Ru(0001) (clean surface), reaction BuCCH → C6H9* + H* (by C-H scission; BuCCH = 1-hexyne), 1.01 nm² cell by r2SCAN+rVV10 -> QTAIM charge of the reacting C atom at the transition state -0.52 e, QTAIM charge of the reacting H atom at the transition state -0.03 e